Computed values

Ta3Mo2 [I4/mmm], Pb substituting for Mo, 1 in 10 | PBEsol | near-Fermi-level density of states (DOS, window half-width ≈ 0.4 eV): 0.707 states/eV per atom
WAl5 [C2/c], Mo substitutional on W, 1/6 substitution | r2SCAN | near-Fermi-level density of states (DOS, window half-width ≈ 0.4 eV): 0.251 states/eV per atom